Simulation summary

Calculations on rhombohedral MoZrNa2O6 (#146) with PET-OMAD-S (machine-learned potential) yield a c44 of 47.27 GPa, a Poisson's ratio ν_H in the Hill approximation of 0.288, a polycrystalline longitudinal sound velocity of 6.439 km/s, a transverse sound velocity v_t of the polycrystalline aggregate of 3.514 km/s and a Debye temperature Θ_D from the average sound velocity of 508.0 K.

With PET-OMat-S (machine-learned potential), we obtain for monoclinic Au6Na3K3As4 (#8) a bulk modulus of 22 GPa.

Calculations on rhombohedral ordered Ge0.5Si2.5N4 (#166) (at a pressure of 6 GPa) with PBE yield a volume per atom of 9 Å^3/atom.

Calculations on trigonal Ge2Al2Te5 (#164) with SCAN (remark: doubtful) yield an electronic density of states near the Fermi level (within about 0.2 eV) of 0.116 states/eV per atom.

With r2SCAN, we obtain for cubic CdRbBr3 (#221) a Hill-averaged shear modulus G_H of 13.22 GPa, a Young's modulus (Voigt–Reuss–Hill average) of 34.48 GPa, a c11 of 53.51 GPa, a c12 of 17.20 GPa and a c44 of 10.67 GPa.

Calculations on C15 Ni2Sc with PBEsol yield an electronic density of states near the Fermi level (within about 0.2 eV) of 0.779 states/eV per atom.

With PBE, we obtain for tetragonal SnZrPb2O6 (#99) a hole effective mass (harmonic mean over directions) of 1.097 m_0.

Calculations on MgZnO2 (Cmmm) (+1.6% biaxial strain in the (001) plane) with r2SCAN yield a volume per atom of 13 Å^3/atom.

With r2SCAN, we obtain for a free-standing 2D crystal of ZrTe2I2 a hole effective mass (harmonic mean over directions) of 1.939 m_0.

Calculations on cubic SnCuNi2 (#216) with LDA (remark: doubtful: it includes the strain energy of another functional's geometry) yield a ΔH_f of 0.0 eV per atom.

With GLLB-SC, we obtain for trigonal Se (-0.75% [11-20] uniaxial strain) a m_e* of 0.23 m_0.

Calculations on B2 PbSe with rev-vdW-DF2 yield a bulk modulus of 52 GPa. When PbSe (cubic, Fm-3m) is measured, the bulk modulus is 47.7 GPa (from single-crystal elastic constants).